Formula, Space group, Case, Theory, N(E) within ~0.2 eV of EF [states/eV per atom], Maximum spin magnetic moment on a single atom [μ_B]
VFeSb, P63/mmc, "(11-20) surface, 8.7 Å film", r2SCAN+rVV10, 0.851, 2.898